DFT results

formula; space group; case; method; strain enthalpy at 1.4% shear strain [meV atom⁻¹]; strain enthalpy at 3.5% shear strain [meV atom⁻¹]; strain enthalpy at 7% shear strain [meV atom⁻¹]; strain enthalpy at 8.8% shear strain [meV atom⁻¹]; strain enthalpy at 9.6% shear strain [meV atom⁻¹]; strain enthalpy at 10.5% shear strain [meV atom⁻¹]
Co; P6₃/mmc; [1-100] shear on (0001) at fixed hydrostatic p = 8 GPa, other σ_ij relaxed, σ and ε taken with respect to the unsheared state at p; PBEsol; 0.7; 4.7; 18.2; 27.4; 31.8; 37.2